formula	symmetry	system	method	result	expt.
RbPbI3	Pnma	-	r2SCAN+rVV10	ρ_calc 5.28 g cm⁻³; energy relative to competing phases -15 meV per atom; cohesive energy Ec 2.81 eV per atom	-
CsTbCdTe3	Cmcm, #63	-	r2SCAN+rVV10	ρ_calc 5.89 g cm⁻³; energy relative to competing phases -22 meV per atom	density 5.883 g/cm³ (orthorhombic, X-ray density)
half-Heusler NbCoSn	-	-	r2SCAN+rVV10	ρ_calc 8.69 g cm⁻³; energy relative to competing phases -145 meV per atom; cohesive energy Ec 5.40 eV per atom	density 8.51 g/cm³ (half-Heusler, polycrystal, 99.86% dense, spark plasma sintered, Archimedes)
Mn13Al4Ge2Sb2O28	C2/m, #12	-	r2SCAN+U	ρ_calc 4.74 g cm⁻³; energy relative to competing phases -20 meV per atom	-
Y4Pt3	I-43d, #220	-	DFT-r2SCAN	ρ_calc 9.44 g cm⁻³; energy relative to competing phases 41 meV per atom; cohesive energy Ec 5.95 eV per atom; N(EF) 0.41 per eV per atom	-
ordered MgSe0.5S0.5	P-4m2, #115	-	r2SCAN+rVV10	ρ_calc 2.74 g cm⁻³; energy relative to competing phases 48 meV per atom; cohesive energy Ec 3.89 eV per atom	-
Hf5NiSn3	P63/mcm, #193	-	DFT-r2SCAN	ρ_calc 11.89 g cm⁻³; energy relative to competing phases 42 meV per atom; cohesive energy Ec 5.59 eV per atom; N(EF) 0.79 per eV per atom	-
ordered Cd0.25Zn0.75Te	I-42m, #121	-	r2SCAN+rVV10	ρ_calc 5.74 g cm⁻³; energy relative to competing phases 6 meV per atom; cohesive energy Ec 2.57 eV per atom	-
Ta2CuGa3	P63/mmc, #194	-	DFT-PBEsol	ρ_calc 12.14 g cm⁻³; energy relative to competing phases -14 meV per atom; N(EF) 0.19 per eV per atom	-
Mg8FeIn7F40	C2, #5	-	DFT-r2SCAN	ρ_calc 4.16 g cm⁻³; energy relative to competing phases 28 meV per atom; cohesive energy Ec 4.46 eV per atom	-
GdCoGa2	Cmcm, #63	-	DFT-r2SCAN	ρ_calc 8.49 g cm⁻³; energy relative to competing phases 87 meV per atom; cohesive energy Ec 4.08 eV per atom; N(EF) 0.66 per eV per atom	-
LaPd2Ga2	P4/nmm, #129	-	DFT-r2SCAN	ρ_calc 8.31 g cm⁻³; energy relative to competing phases -13 meV per atom; cohesive energy Ec 4.43 eV per atom; N(EF) 0.65 per eV per atom	-
BaCuBr3	Pnma, #62	-	r2SCAN+rVV10	ρ_calc 5.09 g cm⁻³; energy relative to competing phases 74 meV per atom; cohesive energy Ec 3.76 eV per atom	-
BiBr2F	Immm, #71	-	r2SCAN+rVV10	ρ_calc 5.46 g cm⁻³; energy relative to competing phases 60 meV per atom; cohesive energy Ec 2.97 eV per atom	-
HoNiAl	P-62m, #189	-	DFT-r2SCAN	ρ_calc 7.87 g cm⁻³; energy relative to competing phases 9 meV per atom; N(EF) 0.75 per eV per atom	-
double perovskite La2MgRhO6	-	-	DFT-r2SCAN	ρ_calc 6.76 g cm⁻³; energy relative to competing phases -34 meV per atom; cohesive energy Ec 6.00 eV per atom	-
AgNb2S4	P3m1, #156	-	r2SCAN+rVV10	ρ_calc 5.32 g cm⁻³; energy relative to competing phases 12 meV per atom; cohesive energy Ec 5.21 eV per atom; N(EF) 0.38 per eV per atom	-
holmium digermanate pyrogermanate	-	-	DFT-r2SCAN	ρ_calc 6.87 g cm⁻³; energy relative to competing phases 12 meV per atom	-
CaMg31Ge16	I-43m, #217	-	B3LYP	ρ_calc 3.04 g cm⁻³; energy relative to competing phases 9 meV per atom	-
fcc elemental gallium	-	-	DFT-r2SCAN	ρ_calc 6.49 g cm⁻³; cohesive energy Ec 2.70 eV per atom; N(EF) 0.40 per eV per atom	Ga (face-centred orthorhombic, Cmce): density 5.91 g/cm³ (293 K); Ga (orthorhombic, Cmce): cohesive energy 2.81 eV per atom
magnesium metasilicate (MgSiO3)	C2/c, #15	-	DFT-r2SCAN	ρ_calc 2.89 g cm⁻³; energy relative to competing phases 143 meV per atom; cohesive energy Ec 5.91 eV per atom	MgSiO3 (enstatite, Pbca): density 3.21 g/cm³ (theoretical density)
Ba8SrAu4ZrO16	P1, #1	-	DFT-r2SCAN	ρ_calc 7.11 g cm⁻³; energy relative to competing phases 137 meV per atom; cohesive energy Ec 4.92 eV per atom	-
Ti16Ni8P12O	Amm2, #38	non-spin-polarized	DFT-r2SCAN	ρ_calc 5.62 g cm⁻³; cohesive energy Ec 5.36 eV per atom; N(EF) 0.481 per eV per atom	-
Hg2CdTe3	Cmc21, #36	-	r2SCAN+rVV10	ρ_calc 7.14 g cm⁻³; energy relative to competing phases 10 meV per atom; cohesive energy Ec 1.99 eV per atom	-